Calculated properties

1. (10-10)-oriented TaTi5 surface [P-62m], 8.7 Å thin film: PBEsol (remark: doubtful: the cells may differ in a second way, such as a distortion that only some of them made, so their differences needn't come from the stated change) work function 3.31 eV
2. (110)-oriented Ga2AgSc8 surface [C2/m], 4.4 Å thin film: HSE06 work function 3.11 eV
3. (100)-oriented Rh2SrSiAs surface [I4mm], 8.2 Å thin film: HSE06 work function 3.94 eV
4. (010)-oriented Zn2Ag5Ba surface [Immm], 11.4 Å thin film: N12 work function 3.27 eV
5. (100)-oriented Pd2PtCo3 surface [C2/m], 5.5 Å thin film: r²SCAN+rVV10 work function 4.69 eV
6. SrMg4 [I4/m], (110) surface, 20.3 Å film: BLYP work function 3.26 eV
7. (11-20)-oriented BiLa3S2 surface [P-3m1], 8.6 Å thin film: HSE06 work function 2.76 eV
8. (100)-oriented Ni2Co surface [C2/c], 8.0 Å thin film: HSE06 work function 4.32 eV